Computed values

## the reaction Ti(N(CH3)2)2Cl2* → Ti(N(CH3)2)Cl2* + N(CH3)2* on Al-terminated γ-TiAl(110) precovered with 3.7 N(CH3)2 per nm², 1.37 nm² cell
RPBE//rev-vdW-DF2 results
remark: the layer rearranges into a higher form than its reference, and a lower one may exist
apparent activation energy relative to the gas-phase reactant: 5.68 eV

## MoO2I2* → MoOI2* + O* on Mo(110) precovered with 10.7 CO/nm², 1.12 nm² surface supercell
RPBE//rev-vdW-DF2 results
remark: the saddle has no imaginary mode on a rigid slab
apparent activation energy relative to the gas-phase reactant: 2.81 eV
change in apparent activation energy relative to the clean surface, both measured from the gas phase: 6.45 eV

## dissociation of adsorbed RhCl(CO)2 into adsorbed RhCl(CO) and CO on mixed Al/Rh-terminated RhAl(110) precovered with 15.8 aluminum atoms per nm², 1.01 nm² surface supercell
optB88-vdW//rev-vdW-DF2 results
remark: the same calculation in rev-vdW-DF2 missed its lab check on clean surfaces' barriers; the barrier may be far too high, as the path may not begin at the reactant's lowest pose; the saddle has no imaginary mode on a rigid slab; the surface itself rearranges
apparent activation energy relative to the gas-phase reactant: -3.72 eV

## dissociation of adsorbed CH3OH to adsorbed CH3O and H on Rh(111) with 1.9 preadsorbed acetylacetonate ligands per nm², 1.57 nm² cell, acac: acetylacetonate
rev-vdW-DF2 results
remark: this method missed its lab check on clean surfaces' barriers; the barrier may be too high, as the path starts above the reactants' lowest state; any barrier to entering the layer is left out
apparent activation energy relative to the gas-phase reactant: 0.14 eV

## reaction Mo((CH3)3CN)2(N(CH3)2)2* → Mo(CH3C(CH2)(CH3)N)((CH3)3CN)(N(CH3)2)2* + H* on Si-terminated tetragonal MoSi2(112) precovered with 2.4 N(CH3)2 per nm², 1.65 nm² surface supercell
RPBE//rev-vdW-DF2 results
remark: the layer rearranges into a higher form than its reference, and a lower one may exist
apparent activation energy relative to the gas-phase reactant: 4.09 eV

## reaction Ru(PhEt)(chd)* → Ru(cyclo[CH2CHCHCHCHCH])(PhEt)* + H* on Ru(10-15) precovered with 11.8 H per nm², 1.69 nm² cell, PhEt: ethylbenzene, chd: 1,3-cyclohexadiene
rev-vdW-DF2 results
remark: this method missed its lab check on clean surfaces' barriers; the barrier may be too low, as DFT didn't follow the whole path; any barrier to entering the layer is left out
apparent activation energy relative to the gas-phase reactant: -3.46 eV

## reaction AlH3(N(CH3)3)* → AlH3* + N(CH3)3* on Ir(111) precovered with 1.9 hfac per nm², 1.61 nm² cell, hfac: hexafluoroacetylacetonate
rev-vdW-DF2 results
remark: this method missed its lab check on clean surfaces' barriers; the barrier may be too high, as the path starts above the reactants' lowest state; only an estimate, as no saddle converged; further bonds break past the saddle
apparent activation energy relative to the gas-phase reactant: -2.56 eV

## the reaction Ni(CH2CHCH2)2* → Ni(CH2CHCH2)(CH2CCH2)* + H* on Ni-terminated δ-Ni2Si(100) (axes b < a < c) precovered with 2.9 N(CH3)2 per nm², 1.05 nm² cell
rev-vdW-DF2 results
remark: this method missed its lab check on clean surfaces' barriers; the layer rearranges into a higher form than its reference, and a lower one may exist
apparent activation energy relative to the gas-phase reactant: -0.60 eV

## reaction Si2H6* → 2 SiH3* on Ni/Si-terminated NiSi(111) precovered with 1.3 iPr-amd per nm², 1.54 nm² cell, iPr-amd: N,N'-diisopropylacetamidinate
rev-vdW-DF2 results
remark: this method missed its lab check on clean surfaces' barriers; any barrier to entering the layer is left out
apparent activation energy relative to the gas-phase reactant: 0.11 eV

## Si2Cl6(ads) → SiCl2SiCl3(ads) + Cl(ads) on Si-terminated NbSi2(10-12) at an Cl precoverage of 7.8 nm⁻², 1.53 nm² surface supercell
r2SCAN+rVV10//rev-vdW-DF2 results
remark: the same calculation in rev-vdW-DF2 missed its lab check on clean surfaces' barriers; the surface itself rearranges; counts from the reactant's rearranged layer; only an estimate, as no saddle converged
apparent activation energy relative to the gas-phase reactant: 2.10 eV

## WOF4(ads) → WOF3(ads) + F(ads) on WSi2(112) (tetragonal, Si termination, I precoverage 5.6 nm⁻²), 1.24 nm² surface supercell
r2SCAN+rVV10//rev-vdW-DF2 results
remark: the same calculation in rev-vdW-DF2 missed its lab check on clean surfaces' barriers; the layer has a lower arrangement that the search missed; the surface itself rearranges; the layer rearranges into a higher form than its reference, and a lower one may exist; may include a further rebuilding of the surface
apparent activation energy relative to the gas-phase reactant: 0.50 eV

## the reaction SiCl4* → SiCl3* + Cl* on Si-terminated Mo3Si(110) precovered with 16.3 O per nm², 1.35 nm² cell
RPBE//rev-vdW-DF2 results
remark: the barrier may be too high, as the path starts above the reactants' lowest state; the surface itself rearranges; counts from the reactant's rearranged layer; the top may be too high, as its layer is in a higher form than the reactant's; the search may have missed a lower arrangement of the layer; may include a further rebuilding of the surface; the barrier may be too low, as DFT didn't follow the whole path; a lower path may have been missed
apparent activation energy relative to the gas-phase reactant: 2.08 eV

## H elimination from adsorbed SiH2I2 to adsorbed SiHI2 on Si-terminated PtSi(011) (lattice axes b < a < c) carrying 5.1 F/nm², 1.58 nm² surface supercell
RPBE//rev-vdW-DF2 results
remark: any barrier to entering the layer is left out
apparent activation energy relative to the gas-phase reactant: 1.27 eV

## reaction AlH2(EtCp)* → AlH2* + (EtCp)* on Al-terminated Ni2Al3(10-11)
r2SCAN+rVV10//rev-vdW-DF2 results
remark: the same calculation in rev-vdW-DF2 missed its lab check
apparent activation energy relative to the gas-phase reactant: -2.10 eV

## reaction ScCp3* → Sc(cyclo[CCHCHCHCH])Cp2* + H* on Al/Sc-terminated Al3Sc(111) precovered with 6.9 H per nm², 2.03 nm² surface supercell
r2SCAN+rVV10//rev-vdW-DF2 results
remark: the same calculation in rev-vdW-DF2 missed its lab check on clean surfaces' barriers; the surface itself rearranges; the search may have missed a lower arrangement of the layer; any barrier to entering the layer is left out; only an estimate, as no saddle converged
apparent activation energy relative to the gas-phase reactant: -0.23 eV

## Cl scission step SiCl3OC(CH3)(CHC(CH3)(O))* → SiCl2OC(CH3)(CHC(CH3)(O))* + Cl* on the Co/Si termination of CoSi2(110)
RPBE//rev-vdW-DF2 results
remark: DFT didn't follow the whole path
apparent activation energy relative to the gas-phase reactant: 0.89 eV